First-principles data

Task: estimate the r2SCAN+D3(BJ) result for MoTaS2Se2 (space group P-6m2).
Answer: lowest q = 0 optical phonon frequency ν_opt (minus sign if imaginary) 22.80 cm^-1

Task: estimate the r2SCAN+D3(BJ) result for In2Se5S (space group P1) (uniaxial strain ε = +2% along [001]).
Answer: lowest q = 0 optical phonon frequency ν_opt (minus sign if imaginary) 36.27 cm^-1